Relaxed structures from a DFT study of the reaction O-SiH3* + Me2NNH2 → O-SiH2(NHNMe2)* + H2 (co-reactant's ligand exchange; following O-H* + SiH3(NiPr2) → O-SiH3* + HNiPr2; the grafted Si is bonded to one O of the surface) on α-cristobalite SiO2(101) with 4.9 single silanols per nm²

They can include metastable forms, forms that only their symmetry keeps from distorting, and reference structures, such as a clean host or a free molecule. Many lattices were held, and may come from another functional. Learned potentials proposed many of the starting structures, and made any amorphous part.

A slab (2 C, 26 H, 2 N, 64 O and 33 Si atoms), relaxed in r2SCAN+rVV10 with the first 40 atoms held:
127
Lattice="12.8567 0 0 -2.0524 12.6918 0 0 0 27.5" pbc="T T F"
H 7.08 2.814 6
H 3.353 5.987 6
H -0.375 9.16 6
H 8.755 12.333 6
H 1.73 0.184 6.474
H 10.859 3.357 6.474
H 7.132 6.53 6.474
H 3.405 9.703 6.474
O 5.86 1.102 7.332
O 2.133 4.275 7.332
O 11.262 7.448 7.332
O 7.535 10.621 7.332
Si 6.589 2.542 7.355
Si 2.862 5.715 7.355
Si -0.866 8.888 7.355
Si 8.264 12.061 7.355
Si 2.254 0.294 7.843
O 9.266 0.518 7.774
Si 11.383 3.467 7.843
O 5.539 3.691 7.774
Si 7.656 6.64 7.843
O 1.812 6.864 7.774
Si 3.929 9.813 7.843
O 10.942 10.037 7.774
O 0 2.816 7.898
O 9.129 5.989 7.898
O 5.402 9.162 7.898
O 1.675 12.335 7.898
Si 5.232 0.017 8.345
O 2.383 1.84 8.29
Si 1.505 3.19 8.345
O 11.512 5.013 8.29
Si 10.634 6.363 8.345
O 7.785 8.186 8.29
Si 6.907 9.536 8.345
O 4.058 11.358 8.29
O 7.806 2.577 8.414
O 4.078 5.75 8.414
O 0.351 8.923 8.414
O 9.48 12.096 8.414
Si 9.104 1.719 8.846
Si 10.778 11.24 8.847
O 10.409 2.672 8.868
Si 5.379 4.893 8.854
O 6.681 5.85 8.866
Si 1.649 8.065 8.854
O 2.954 9.019 8.868
O -0.771 12.19 8.868
O 5.24 0.635 9.84
O 1.565 3.833 9.818
O 10.649 6.998 9.832
O 6.946 10.17 9.827
O 8.893 1.125 10.333
O 10.555 10.668 10.339
O 5.202 4.321 10.355
O 1.441 7.494 10.352
O 0.175 2.122 11.235
Si 4.636 0.402 11.318
Si 0.923 3.557 11.266
O 9.275 5.308 11.284
Si 10.033 6.738 11.3
O 5.505 8.51 11.266
Si 6.315 9.912 11.283
O 1.835 11.656 11.346
O -0.126 4.74 11.588
O 5.303 11.12 11.637
O 3.613 1.593 11.687
O 9.008 7.926 11.682
Si 9.458 1.313 11.836
Si 5.722 4.512 11.88
Si 1.964 7.648 11.877
Si 11.096 10.85 11.85
O 10.928 0.667 11.99
O 3.445 7.029 12.033
O -0.292 10.191 11.991
O 7.19 3.873 12.077
O 9.58 2.869 12.238
Si 12.453 1.096 12.348
O 5.837 6.074 12.28
O 2.08 9.204 12.315
O -1.612 12.401 12.281
O 5.842 0.438 12.4
O 2.084 3.6 12.387
Si 8.73 4.241 12.379
O 11.222 6.746 12.398
Si 4.975 7.434 12.363
O 7.483 9.92 12.397
Si 1.226 10.573 12.381
Si -0.334 5.852 12.749
O 8.454 0.529 12.842
Si 3.408 2.761 12.803
O 4.693 3.733 12.849
O 0.948 6.838 12.843
Si 8.812 9.083 12.805
O 10.086 10.076 12.844
Si 5.1 12.26 12.766
O -0.256 1.82 13.787
O 8.874 4.838 13.881
O 5.205 8.033 13.859
O 1.334 11.189 13.876
H 4.971 8.954 14.025
H -0.396 4.155 14.176
O -0.651 5.089 14.154
H 9.763 5.083 14.17
O 4.888 11.53 14.21
O 3.204 2.142 14.287
O 8.656 8.489 14.301
H 2.305 1.846 14.478
H 7.854 7.984 14.478
H 8.186 12.074 14.476
H 12.076 1.371 14.567
H 4.044 11.706 14.636
H 9.434 1.583 15.013
H -0.509 12.606 14.97
Si 0.392 11.456 15.199
H 9.701 11.479 15.207
C 8.797 12.062 15.38
H -0.428 10.254 15.484
N 11.222 0.744 15.725
C 10.04 1.588 15.921
H 10.356 2.612 16.129
H 8.218 11.593 16.189
H 1.301 11.744 16.33
H 9.425 1.221 16.758
N 12.07 0.7 16.88
H 12.461 1.632 16.999
H 11.492 0.518 17.706

A slab (2 C, 26 H, 2 N, 64 O and 33 Si atoms), relaxed in r2SCAN+rVV10 with the first 40 atoms held:
127
Lattice="12.8567 0 0 -2.0524 12.6918 0 0 0 27.5" pbc="T T F"
H 7.08 2.814 6
H 3.353 5.987 6
H -0.375 9.16 6
H 8.755 12.333 6
H 1.73 0.184 6.474
H 10.859 3.357 6.474
H 7.132 6.53 6.474
H 3.405 9.703 6.474
O 5.86 1.102 7.332
O 2.133 4.275 7.332
O 11.262 7.448 7.332
O 7.535 10.621 7.332
Si 6.589 2.542 7.355
Si 2.862 5.715 7.355
Si -0.866 8.888 7.355
Si 8.264 12.061 7.355
Si 2.254 0.294 7.843
O 9.266 0.518 7.774
Si 11.383 3.467 7.843
O 5.539 3.691 7.774
Si 7.656 6.64 7.843
O 1.812 6.864 7.774
Si 3.929 9.813 7.843
O 10.942 10.037 7.774
O 0 2.816 7.898
O 9.129 5.989 7.898
O 5.402 9.162 7.898
O 1.675 12.335 7.898
Si 5.232 0.017 8.345
O 2.383 1.84 8.29
Si 1.505 3.19 8.345
O 11.512 5.013 8.29
Si 10.634 6.363 8.345
O 7.785 8.186 8.29
Si 6.907 9.536 8.345
O 4.058 11.358 8.29
O 7.806 2.577 8.414
O 4.078 5.75 8.414
O 0.351 8.923 8.414
O 9.48 12.096 8.414
Si 9.104 1.718 8.849
Si 10.776 11.238 8.846
O 10.41 2.671 8.868
Si 5.379 4.894 8.856
O 6.683 5.848 8.866
Si 1.649 8.066 8.853
O 2.953 9.02 8.867
O -0.774 12.191 8.869
O 5.253 0.63 9.842
O 1.546 3.816 9.832
O 10.653 7.007 9.825
O 6.968 10.172 9.82
O 8.9 1.129 10.339
O 10.538 10.656 10.331
O 5.196 4.338 10.363
O 1.445 7.497 10.352
O 5.523 8.509 11.246
Si 4.652 0.389 11.32
O 0.168 2.133 11.303
Si 0.928 3.564 11.295
O 9.308 5.302 11.281
Si 10.038 6.746 11.293
Si 6.327 9.916 11.272
O 1.812 11.665 11.33
O -0.106 4.749 11.645
O 5.315 11.127 11.596
O 3.639 1.597 11.681
O 8.998 7.92 11.67
Si 11.1 10.812 11.837
Si 9.438 1.31 11.852
Si 5.734 4.532 11.882
Si 1.982 7.664 11.872
O -0.286 10.158 11.931
O 10.914 0.661 12.009
O 3.46 7.039 12.02
O 7.203 3.892 12.057
O 9.582 2.867 12.249
Si 12.444 1.045 12.341
O 5.841 6.09 12.3
O 2.098 9.22 12.308
O -1.611 12.37 12.259
O 5.837 0.4 12.422
O 2.101 3.588 12.408
Si 8.743 4.247 12.379
O 11.236 6.784 12.381
Si 4.985 7.457 12.362
O 7.489 9.921 12.392
Si 1.213 10.571 12.358
O 8.433 0.53 12.847
Si 3.441 2.76 12.793
Si -0.327 5.901 12.766
O 0.969 6.866 12.848
Si 8.808 9.072 12.803
O 10.099 10.047 12.842
Si 5.107 12.215 12.778
O 4.716 3.739 12.857
O -0.225 1.721 13.827
O 5.196 8.087 13.845
O 1.226 11.2 13.841
O 8.864 4.859 13.873
H 4.986 9.021 13.991
H 9.745 5.095 14.192
O -0.68 5.215 14.2
O 4.905 11.412 14.164
O 3.253 2.121 14.283
O 8.647 8.462 14.29
H -0.28 4.358 14.377
H 12.179 1.26 14.542
H 2.361 1.799 14.458
H 7.826 7.992 14.473
H 8.465 12.279 14.743
H 4.209 11.791 14.778
H 9.018 11.937 15.112
H 4.741 0.653 15.197
Si 1.629 11.197 15.421
N 2.839 12.43 15.634
H 2.234 9.909 15.812
H 0.409 11.481 16.212
H 6.998 0.735 16.93
H 4.913 11.645 17.002
H 4.775 1.94 17.136
N 3.019 12.525 17.065
H 3.318 0.936 17.351
C 4.442 12.554 17.378
C 4.383 1.008 17.577
H 4.562 12.591 18.462
H 4.508 1.051 18.661

A slab (2 C, 26 H, 2 N, 64 O and 33 Si atoms), relaxed in r2SCAN+rVV10 with the first 40 atoms held:
127
Lattice="12.8567 0 0 -2.0524 12.6918 0 0 0 27.5" pbc="T T F"
H 7.08 2.814 6
H 3.353 5.987 6
H -0.375 9.16 6
H 8.755 12.333 6
H 1.73 0.184 6.474
H 10.859 3.357 6.474
H 7.132 6.53 6.474
H 3.405 9.703 6.474
O 5.86 1.102 7.332
O 2.133 4.275 7.332
O 11.262 7.448 7.332
O 7.535 10.621 7.332
Si 6.589 2.542 7.355
Si 2.862 5.715 7.355
Si -0.866 8.888 7.355
Si 8.264 12.061 7.355
Si 2.254 0.295 7.843
O 9.267 0.518 7.773
Si 11.383 3.467 7.843
O 5.539 3.691 7.773
Si 7.656 6.64 7.843
O 1.812 6.864 7.773
Si 3.929 9.813 7.843
O 10.941 10.037 7.773
O 0 2.816 7.898
O 9.129 5.989 7.898
O 5.402 9.162 7.898
O 1.675 12.335 7.898
Si 5.232 0.017 8.345
O 2.383 1.84 8.29
Si 1.505 3.19 8.345
O 11.512 5.013 8.29
Si 10.634 6.363 8.345
O 7.785 8.186 8.29
Si 6.907 9.536 8.345
O 4.058 11.358 8.29
O 7.806 2.577 8.414
O 4.078 5.75 8.414
O 0.351 8.923 8.414
O 9.481 12.096 8.414
Si 10.776 11.238 8.848
Si 9.107 1.72 8.851
O 10.408 2.677 8.865
Si 5.381 4.894 8.85
O 6.682 5.851 8.863
Si 1.651 8.065 8.854
O 2.954 9.021 8.867
O -0.773 12.187 8.869
O 5.235 0.631 9.839
O 1.54 3.819 9.83
O 10.666 7.005 9.823
O 6.927 10.183 9.823
O 8.927 1.145 10.349
O 5.207 4.326 10.349
O 10.529 10.656 10.335
O 1.454 7.491 10.353
O 0.099 2.124 11.227
O 9.22 5.324 11.23
O 5.471 8.511 11.222
Si 4.594 0.411 11.306
Si 0.877 3.547 11.272
Si 9.999 6.743 11.261
Si 6.26 9.926 11.264
O 1.744 11.687 11.312
O 3.595 1.63 11.646
O -0.156 4.751 11.599
O 8.972 7.94 11.602
O 5.24 11.123 11.624
Si 9.417 1.353 11.88
Si 5.678 4.545 11.884
Si 1.929 7.683 11.89
Si 11.041 10.831 11.857
O -0.351 10.175 12.016
O 10.886 0.732 12.121
O 7.148 3.931 12.14
O 3.408 7.083 12.12
O 9.534 2.917 12.265
O 5.804 6.113 12.264
O 2.031 9.245 12.294
O -1.658 12.388 12.261
O 5.776 0.414 12.407
Si 12.437 1.089 12.368
O 2.007 3.555 12.423
Si 8.697 4.292 12.373
O 11.159 6.755 12.39
Si 4.95 7.478 12.364
O 7.424 9.93 12.388
Si 1.167 10.607 12.367
Si -0.382 5.878 12.74
Si 8.737 9.06 12.749
O 8.371 0.575 12.828
Si 3.367 2.75 12.808
O 4.606 3.796 12.82
O 0.891 6.872 12.834
O 10.012 10.055 12.839
Si 5.056 12.263 12.763
O -0.195 1.768 13.835
O 8.937 4.978 13.84
O 5.14 8.184 13.825
O 1.282 11.244 13.845
H 9.859 4.968 14.14
H 0.702 1.709 14.194
O -0.748 5.158 14.159
H 6.049 8.206 14.159
O 8.389 8.334 14.166
O 4.88 11.585 14.232
O 3.12 2.097 14.256
H -0.361 4.289 14.319
H 8.725 7.439 14.294
H 4.75 10.629 14.257
H 3.935 1.812 14.797
H -0.807 11.992 15.131
H 5.604 0.452 15.222
H 5.081 3.887 15.245
N 6.409 2.27 15.259
Si 0.501 11.314 15.284
H 6.801 4.306 15.39
H 7.924 0.853 15.574
N 5.342 1.367 15.589
H 8.448 2.549 15.584
C 6.028 3.6 15.701
H 0.285 9.945 15.808
C 7.655 1.861 15.892
H 1.35 12.072 16.227
H 5.274 1.262 16.611
H 5.928 3.653 16.802
H 7.578 1.884 16.997

A slab (2 C, 26 H, 2 N, 64 O and 33 Si atoms), relaxed in r2SCAN+rVV10 with the first 40 atoms held:
127
Lattice="12.8567 0 0 -2.0524 12.6918 0 0 0 27.5" pbc="T T F"
H 7.08 2.814 6
H 3.353 5.987 6
H -0.375 9.16 6
H 8.755 12.333 6
H 1.73 0.184 6.474
H 10.859 3.357 6.474
H 7.132 6.53 6.474
H 3.405 9.703 6.474
O 5.86 1.102 7.332
O 2.133 4.275 7.332
O 11.262 7.448 7.332
O 7.535 10.621 7.332
Si 6.589 2.542 7.355
Si 2.862 5.715 7.355
Si -0.866 8.888 7.355
Si 8.264 12.061 7.355
Si 2.254 0.295 7.843
O 9.267 0.518 7.773
Si 11.383 3.467 7.843
O 5.539 3.691 7.773
Si 7.656 6.64 7.843
O 1.812 6.864 7.773
Si 3.929 9.813 7.843
O 10.941 10.037 7.773
O 0 2.816 7.898
O 9.129 5.989 7.898
O 5.402 9.162 7.898
O 1.675 12.335 7.898
Si 5.232 0.017 8.345
O 2.383 1.84 8.29
Si 1.505 3.19 8.345
O 11.512 5.013 8.29
Si 10.634 6.363 8.345
O 7.785 8.186 8.29
Si 6.907 9.536 8.345
O 4.058 11.358 8.29
O 7.806 2.577 8.414
O 4.078 5.75 8.414
O 0.351 8.923 8.414
O 9.481 12.096 8.414
Si 10.775 11.238 8.849
Si 9.11 1.72 8.853
O 10.408 2.68 8.865
Si 5.379 4.893 8.855
O 6.681 5.848 8.864
Si 1.651 8.066 8.854
O 2.954 9.021 8.866
O -0.772 12.187 8.868
O 1.52 3.847 9.812
O 10.662 7.007 9.822
O 6.947 10.179 9.819
O 5.229 0.613 9.852
O 10.521 10.664 10.335
O 8.949 1.149 10.357
O 5.199 4.331 10.361
O 1.456 7.496 10.355
O 0.122 2.138 11.236
O 9.192 5.341 11.223
O 5.445 8.528 11.206
Si 6.253 9.933 11.245
Si 4.594 0.422 11.328
Si 0.862 3.581 11.254
Si 9.981 6.756 11.256
O 1.728 11.712 11.371
O -0.191 4.765 11.585
O 8.954 7.957 11.585
O 5.248 11.157 11.553
O 3.618 1.665 11.654
Si 9.428 1.371 11.891
Si 5.664 4.559 11.898
Si 1.916 7.696 11.896
Si 11.029 10.836 11.86
O -0.365 10.173 12.003
O 3.396 7.1 12.139
O 10.901 0.777 12.168
O 7.133 3.942 12.166
O 9.518 2.939 12.268
O 5.789 6.13 12.262
O 2.015 9.256 12.304
O -1.661 12.392 12.269
O 5.783 0.414 12.436
Si 12.463 1.11 12.39
O 2.029 3.649 12.36
Si 8.685 4.315 12.377
O 11.134 6.766 12.393
Si 4.939 7.499 12.36
O 7.396 9.934 12.389
Si 1.139 10.612 12.403
Si -0.405 5.889 12.734
Si 8.716 9.068 12.74
Si 5.074 12.247 12.738
O 8.367 0.589 12.828
Si 3.339 2.795 12.797
O 0.87 6.881 12.828
O 9.984 10.067 12.83
O 4.617 3.8 12.865
O -0.115 1.79 13.844
O 8.925 5.012 13.836
O 5.156 8.222 13.81
O 1.217 11.218 13.896
H 0.81 1.778 14.148
H 6.067 8.217 14.141
O 2.962 2.15 14.214
H 9.84 4.981 14.155
O -0.759 5.162 14.151
O 8.366 8.33 14.15
H 4.867 10.525 14.15
O 4.926 11.49 14.168
H -0.37 4.293 14.308
H 8.703 7.433 14.273
H 6.395 1.91 14.619
H 3.704 1.856 14.879
H -0.943 10.46 14.987
H 3.204 12.495 15.093
Si 0.323 11.179 15.284
H 5.85 3.324 15.532
C 6.044 2.251 15.595
H -0.008 12.552 15.714
N 4.804 1.547 15.939
N 4.979 0.128 16.016
H 6.827 2.065 16.346
H 1.054 10.448 16.338
H 3.73 12.621 16.621
H 4.052 3.081 17.138
C 4.256 2.011 17.208
H 3.329 1.473 17.405
H 4.959 1.834 18.036

A slab (2 C, 26 H, 2 N, 64 O and 33 Si atoms), relaxed in r2SCAN+rVV10 with the first 40 atoms held:
127
Lattice="12.8567 0 0 -2.0524 12.6918 0 0 0 27.5" pbc="T T F"
H 7.08 2.814 6
H 3.353 5.987 6
H -0.375 9.16 6
H 8.755 12.333 6
H 1.73 0.184 6.474
H 10.859 3.357 6.474
H 7.132 6.53 6.474
H 3.405 9.703 6.474
O 5.86 1.102 7.332
O 2.133 4.275 7.332
O 11.262 7.448 7.332
O 7.535 10.621 7.332
Si 6.589 2.542 7.355
Si 2.862 5.715 7.355
Si -0.866 8.888 7.355
Si 8.264 12.061 7.355
Si 2.254 0.295 7.843
O 9.267 0.518 7.773
Si 11.383 3.467 7.843
O 5.539 3.691 7.773
Si 7.656 6.64 7.843
O 1.812 6.864 7.773
Si 3.929 9.813 7.843
O 10.941 10.037 7.773
O 0 2.816 7.898
O 9.129 5.989 7.898
O 5.402 9.162 7.898
O 1.675 12.335 7.898
Si 5.232 0.017 8.345
O 2.383 1.84 8.29
Si 1.505 3.19 8.345
O 11.512 5.013 8.29
Si 10.634 6.363 8.345
O 7.785 8.186 8.29
Si 6.907 9.536 8.345
O 4.058 11.358 8.29
O 7.806 2.577 8.414
O 4.078 5.75 8.414
O 0.351 8.923 8.414
O 9.481 12.096 8.414
Si 10.775 11.238 8.847
Si 9.109 1.72 8.854
O 10.408 2.679 8.864
Si 5.379 4.893 8.853
O 6.681 5.849 8.864
Si 1.651 8.065 8.854
O 2.953 9.022 8.867
O -0.772 12.185 8.869
O 5.232 0.62 9.846
O 1.531 3.831 9.822
O 10.669 7.007 9.822
O 6.933 10.184 9.82
O 10.512 10.661 10.331
O 8.948 1.147 10.357
O 5.201 4.326 10.355
O 1.458 7.492 10.353
O 0.129 2.121 11.239
O 9.211 5.326 11.216
O 5.459 8.523 11.216
Si 4.601 0.425 11.322
Si 0.88 3.56 11.268
Si 9.994 6.743 11.256
Si 6.26 9.931 11.259
O 1.747 11.707 11.362
O 3.614 1.658 11.646
O -0.168 4.749 11.6
O 8.962 7.938 11.59
O 5.25 11.141 11.605
Si 11.036 10.821 11.85
Si 9.433 1.363 11.89
Si 5.675 4.552 11.887
Si 1.928 7.687 11.892
O -0.354 10.161 11.969
O 7.144 3.931 12.147
O 3.407 7.089 12.128
O 10.905 0.758 12.154
O 9.533 2.93 12.271
O 5.805 6.122 12.254
O 2.028 9.249 12.297
O -1.653 12.374 12.271
O 5.795 0.436 12.417
Si 12.466 1.09 12.386
O 2.03 3.605 12.395
Si 8.695 4.303 12.37
O 11.149 6.752 12.389
Si 4.95 7.487 12.362
O 7.42 9.928 12.386
Si 1.148 10.601 12.376
Si -0.389 5.88 12.74
Si 8.731 9.053 12.743
O 8.377 0.587 12.834
Si 3.364 2.773 12.811
O 0.883 6.877 12.829
O 10.009 10.043 12.831
Si 5.069 12.263 12.76
O 4.625 3.8 12.852
O -0.124 1.761 13.847
O 8.921 5.006 13.829
O 5.155 8.192 13.82
O 1.195 11.202 13.873
H 0.797 1.752 14.158
O 3.073 2.111 14.239
H 9.831 4.969 14.161
O -0.744 5.167 14.163
H 6.065 8.204 14.153
O 8.383 8.319 14.156
H 4.812 10.604 14.242
O 4.889 11.565 14.215
H -0.349 4.303 14.333
H 8.699 7.414 14.269
H 6.556 1.946 14.558
H 3.873 1.962 14.91
H -0.971 10.501 15.053
H 6.045 3.508 15.207
Si 0.338 11.158 15.27
C 6.236 2.465 15.464
H 5.72 0.028 15.609
H 0.13 12.542 15.755
N 4.996 1.867 15.959
H 7.029 2.402 16.22
H 1.114 10.413 16.288
N 5.322 0.516 16.414
H 4.424 0.067 16.588
H 4.264 3.621 16.816
C 4.503 2.601 17.123
H 3.589 2.124 17.485
H 5.247 2.609 17.928

A slab (2 C, 26 H, 2 N, 64 O and 33 Si atoms), relaxed in r2SCAN+rVV10 with the first 40 atoms held:
127
Lattice="12.8567 0 0 -2.0524 12.6918 0 0 0 27.5" pbc="T T F"
H 7.08 2.814 6
H 3.353 5.987 6
H -0.375 9.16 6
H 8.755 12.333 6
H 1.73 0.184 6.474
H 10.859 3.357 6.474
H 7.132 6.53 6.474
H 3.405 9.703 6.474
O 5.86 1.102 7.332
O 2.133 4.275 7.332
O 11.262 7.448 7.332
O 7.535 10.621 7.332
Si 6.589 2.542 7.355
Si 2.862 5.715 7.355
Si -0.866 8.888 7.355
Si 8.264 12.061 7.355
Si 2.254 0.294 7.843
O 9.266 0.518 7.774
Si 11.383 3.467 7.843
O 5.539 3.691 7.774
Si 7.656 6.64 7.843
O 1.812 6.864 7.774
Si 3.929 9.813 7.843
O 10.942 10.037 7.774
O 0 2.816 7.898
O 9.129 5.989 7.898
O 5.402 9.162 7.898
O 1.675 12.335 7.898
Si 5.232 0.017 8.345
O 2.383 1.84 8.29
Si 1.505 3.19 8.345
O 11.512 5.013 8.29
Si 10.634 6.363 8.345
O 7.785 8.186 8.29
Si 6.907 9.536 8.345
O 4.058 11.358 8.29
O 7.806 2.577 8.414
O 4.078 5.75 8.414
O 0.351 8.923 8.414
O 9.48 12.096 8.414
Si 5.375 4.896 8.835
Si 9.105 1.72 8.852
O 10.409 2.674 8.867
O 6.684 5.844 8.868
Si 1.654 8.066 8.853
O 2.955 9.024 8.866
Si 10.777 11.238 8.853
O -0.772 12.188 8.868
O 5.254 0.635 9.84
O 1.545 3.803 9.841
O 10.665 6.95 9.848
O 6.959 10.194 9.816
O 5.124 4.313 10.311
O 10.547 10.665 10.347
O 8.904 1.151 10.352
O 1.486 7.487 10.351
O 0.111 2.114 11.246
O 5.558 8.471 11.19
Si 4.629 0.395 11.31
Si 0.901 3.53 11.295
Si 10.064 6.711 11.325
Si 6.317 9.898 11.258
O 1.771 11.682 11.291
O 9.264 5.308 11.382
O 9.047 7.924 11.647
O 5.267 11.067 11.626
O 3.648 1.615 11.687
O -0.111 4.738 11.65
Si 5.696 4.511 11.803
Si 9.414 1.328 11.877
O 7.134 3.783 11.914
Si 2.001 7.685 11.877
Si 11.083 10.832 11.866
O -0.304 10.18 11.996
O 10.884 0.693 12.062
O 3.485 7.078 12.083
O 5.891 6.067 12.192
O 9.511 2.873 12.334
Si 5.037 7.433 12.326
O 2.098 9.249 12.273
O -1.637 12.39 12.282
O 5.819 0.376 12.413
Si 12.421 1.07 12.363
O 2.037 3.498 12.445
Si 8.62 4.228 12.398
O 11.247 6.736 12.424
O 7.479 9.919 12.381
Si 1.213 10.598 12.356
O 8.385 0.528 12.838
Si 3.427 2.761 12.819
O 4.654 3.817 12.812
Si -0.28 5.878 12.798
O 0.978 6.893 12.838
Si 8.793 9.059 12.77
Si 5.083 12.193 12.77
O 10.064 10.055 12.858
O 12.535 1.748 13.842
O 5.255 8.114 13.793
O 1.319 11.247 13.822
O 8.561 4.847 13.892
H 6.443 2.074 13.971
H 6.17 8.124 14.115
O 8.419 8.359 14.195
O 4.888 11.524 14.235
H 0.552 1.765 14.25
O 3.314 2.155 14.313
H 12.133 4.299 14.303
O -0.416 5.21 14.265
H 4.899 10.561 14.29
H 8.81 7.495 14.374
H 7.968 4.309 14.493
H 4.184 2.167 14.769
N 6.19 2.167 14.952
H 8.802 1.93 15.215
H 6.341 1.248 15.378
Si 1.684 11.129 15.41
N 7.106 3.116 15.543
H 2.578 9.969 15.642
H 2.351 12.371 15.853
C 8.301 2.435 16.043
H 5.531 4.321 16.192
H 0.431 10.949 16.179
H 8.985 3.17 16.473
C 6.404 3.822 16.612
H 8.047 1.691 16.815
H 7.075 4.568 17.044
H 6.078 3.135 17.407

A slab (18 H, 64 O and 33 Si atoms), relaxed in r2SCAN+rVV10 with the first 40 atoms held:
115
Lattice="12.8567 0 0 -2.0524 12.6918 0 0 0 27.5" pbc="T T F"
H 7.08 2.814 6
H 3.353 5.987 6
H -0.375 9.16 6
H 8.755 12.333 6
H 1.73 0.184 6.474
H 10.859 3.357 6.474
H 7.132 6.53 6.474
H 3.405 9.703 6.474
O 5.86 1.102 7.332
O 2.133 4.275 7.332
O 11.262 7.448 7.332
O 7.535 10.621 7.332
Si 6.589 2.542 7.355
Si 2.862 5.715 7.355
Si -0.866 8.888 7.355
Si 8.264 12.061 7.355
Si 2.254 0.294 7.843
O 9.266 0.518 7.774
Si 11.383 3.467 7.843
O 5.539 3.691 7.774
Si 7.656 6.64 7.843
O 1.812 6.864 7.774
Si 3.929 9.813 7.843
O 10.942 10.037 7.774
O 0 2.816 7.898
O 9.129 5.989 7.898
O 5.402 9.162 7.898
O 1.675 12.335 7.898
Si 5.232 0.017 8.345
O 2.383 1.84 8.29
Si 1.505 3.19 8.345
O 11.512 5.013 8.29
Si 10.634 6.363 8.345
O 7.785 8.186 8.29
Si 6.907 9.536 8.345
O 4.058 11.358 8.29
O 7.806 2.577 8.414
O 4.078 5.75 8.414
O 0.351 8.923 8.414
O 9.48 12.096 8.414
Si 9.105 1.719 8.848
Si 10.777 11.239 8.845
O 10.41 2.671 8.868
Si 5.379 4.893 8.855
O 6.682 5.849 8.866
Si 1.649 8.065 8.852
O 2.954 9.02 8.867
O -0.773 12.191 8.87
O 5.249 0.64 9.838
O 1.546 3.814 9.832
O 10.657 7.008 9.825
O 6.955 10.173 9.824
O 8.904 1.126 10.337
O 1.441 7.492 10.348
O 10.544 10.658 10.332
O 5.197 4.326 10.356
O 5.532 8.49 11.249
Si 4.647 0.39 11.315
O 0.165 2.134 11.301
Si 0.934 3.561 11.297
O 9.31 5.3 11.274
Si 10.043 6.742 11.292
Si 6.33 9.898 11.281
O 1.827 11.654 11.309
O -0.102 4.747 11.646
O 5.304 11.093 11.636
O 3.625 1.581 11.693
O 9.004 7.917 11.67
Si 9.449 1.314 11.848
Si 11.102 10.812 11.838
Si 5.736 4.511 11.875
Si 1.984 7.657 11.865
O -0.283 10.161 11.946
O 10.919 0.654 12.008
O 7.209 3.878 12.044
O 3.46 7.028 12.006
O 9.595 2.869 12.243
Si 12.448 1.046 12.342
O 5.845 6.07 12.29
O 2.104 9.215 12.293
Si 1.228 10.57 12.346
O -1.607 12.368 12.27
O 5.845 0.405 12.403
O 2.107 3.585 12.406
Si 8.745 4.243 12.371
O 11.239 6.779 12.38
Si 4.987 7.433 12.356
O 7.497 9.91 12.395
O 8.434 0.539 12.84
Si 3.438 2.747 12.811
O 4.72 3.721 12.849
Si -0.323 5.898 12.767
O 0.972 6.865 12.847
Si 8.817 9.063 12.807
O 10.1 10.049 12.843
Si 5.11 12.231 12.763
O -0.223 1.73 13.821
O 5.196 8.045 13.847
O 1.299 11.212 13.824
O 8.861 4.858 13.865
H 4.962 8.966 14.014
H 9.744 5.067 14.197
O -0.68 5.217 14.202
O 4.92 11.421 14.163
O 3.26 2.133 14.301
O 8.672 8.452 14.294
H -0.242 4.385 14.409
H 2.39 1.767 14.497
H 7.886 7.924 14.474
H 12.308 1.222 14.57
H 4.626 11.909 14.936
H -0.392 12.492 15.245
Si 0.57 11.359 15.278
H -0.171 10.124 15.618
H 1.61 11.639 16.291
